Calculated properties

When ZnGeO3 (R-3) is measured, a = 4.957, c = 13.86 Å (ilmenite type, high-pressure phase). r²SCAN gives ilmenite-type ZnGeO3 a lattice constant a of 4.966 Å and a lattice constant c of 13.85 Å.
r²SCAN predicts that the point defect Fe_Ni (site 1 of 5) in Ni14MnMo [P4/mmm, No. 123] (1/28 substitution) has a lattice constant a of 4.996 Å, a lattice constant c of 7.062 Å, a mean distance from the doped site to its 12 nearest neighbours of 2.483 Å and a change in volume per atom of 0.322 %.
r²SCAN gives Ga2Mg6Sr [P4/mmm, No. 123] a lattice constant a of 4.573 Å and a lattice constant c of 10.10 Å.
r²SCAN gives the point defect As_S (next to 2 Ac and 1 Y) in YAcCs2S4 [P2/m, No. 10] (1/16 substitution) a lattice constant a of 7.472 Å, a lattice constant b of 4.274 Å, a lattice constant c of 8.509 Å, a mean distance from the doped site to its 3 nearest neighbours of 3.067 Å and a change in volume per atom of 0.949 %.
r²SCAN predicts that ZnSe [P4_2/mnm, No. 136] has a lattice constant a of 6.890 Å and a lattice constant c of 4.029 Å.
r2SCAN+rVV10 gives ReMo2NbTe8 [Pmm2, No. 25] a lattice constant a of 3.562 Å, a lattice constant b of 14.20 Å and a lattice constant c of 6.146 Å.
r²SCAN predicts that the point defect Rh_In in rh-In2O3 (1/12 substitution) has a lattice constant a of 5.484 Å, a lattice constant c of 14.47 Å, a mean distance from the doped site to its 6 nearest neighbours of 2.081 Å and a change in volume per atom of -1.476 %.
r²SCAN gives Ag substituting for Sn (site 1 of 2) in MgPbSnS3 [P3m1] (1 in 8) a lattice constant a of 3.954 Å, a lattice constant c of 20.03 Å, a mean distance from the doped site to its 6 nearest neighbours of 2.856 Å and a change in volume per atom of -1.573 %.